{"compound": "bare Ru(0001) versus methylated amorphous SiO2 (a model of SiOCH), with 2.8 Si-CH3 and 1.4 OH per nm²", "system": "initial uptake of tricarbonyl(trimethylenemethane)ruthenium after the inhibitor butylphosphonic acid (100 Pa; a layer with a one-molecule gap in each cell wherever it stays, which leaves SiOCH with none), precursor at 10 Pa", "method": "transition-state theory on rev-vdW-DF2//r2SCAN+rVV10 (no better than guessing on published processes)", "remark": "this method missed its lab check on sticking probabilities; first steps on ideal surfaces, not a film's selectivity; one patch of a glass that a learned potential made; the limits are for a further step that takes 1 s or no time; the slab may have a lower form; this approach missed its lab check on selectivity; uptake on Ru(0001) is rough; uptake on SiOCH may be too low", "lower limit of the common logarithm of the Ru(0001)-to-SiOCH uptake-rate ratio at 250 °C": -14.4, "upper bound for the uptake rate on Ru(0001) relative to that on SiOCH, as log10, at 250 °C": -12.0}